Calculated properties

With r2SCAN, we obtain for scheelite YNbO$_4$ a lowest optical phonon at the zone centre (negative if imaginary) of 109.7 cm⁻¹, a mean electronic relative permittivity of 4.420, a long-wavelength refractive index (mean over directions) of 2.103 and a birefringence (extraordinary less ordinary index) of -0.065.